When B<sub>6</sub>N<sub>5</sub>P (space group R32) (at p = 2 GPa) is calculated with GFN1-xTB (tight binding), the effective mass of electrons is 1.20 m₀.

We ran DFT-PBE on MgP<sub>2</sub>O<sub>6</sub> (space group P4<sub>2</sub>/mnm) and found that its effective mass of electrons is 0.41 m₀.

We ran DFT-PBEsol on layered perovskite Sr<sub>2</sub>Nb<sub>2</sub>O<sub>7</sub> (space group Cmc2<sub>1</sub>) and found that its effective mass of electrons is 0.90 m₀.

When hexagonal La<sub>2</sub>O<sub>3</sub> (space group P-3m1) ((11-20)-plane biaxial strain: -3%) is calculated with DFT-PBEsol, the effective mass of electrons is 1.23 m₀.

When ordered AlSe<sub>0.5</sub>S<sub>0.5</sub> (space group P6<sub>3</sub>mc) is calculated with PBEsol+D3, the effective mass of electrons is 0.49 m₀.

We ran DFT-PBEsol on InAlS3 (space group P63/mmc) and found that its effective mass of electrons is 0.13 m₀.

When spinel Y<sub>2</sub>CdS<sub>4</sub> (space group Fd-3m) ((001)-plane biaxial strain: -0.5%) is calculated with DFT (r2SCAN), the effective mass of electrons is 0.26 m₀.

We ran DFT-PBEsol on beta-Zn<sub>2</sub>V<sub>2</sub>O<sub>7</sub> (space group C2/m) (remark: doubtful) and found that its effective mass of electrons is 1.35 m₀.

We ran DFT-PBE on ordered Na<sub>0.4</sub>Li<sub>0.6</sub>F (space group I4/mmm) ((001)-plane biaxial strain: +3%) and found that its effective mass of electrons is 0.75 m₀.

When HfSiC2 (space group R3m) is calculated with DFT-PBEsol (remark: doubtful), the effective mass of electrons is 0.46 m₀.

We ran DFT-PBEsol on Sr<sub>2</sub>PbTiO<sub>6</sub> (space group Amm2) (remark: doubtful) and found that its effective mass of electrons is 0.75 m₀.

When Ba<sub>2</sub>CaSn<sub>3</sub>O<sub>9</sub> (space group P4/mmm) is calculated with DFT-PBE, the effective mass of electrons is 0.15 m₀.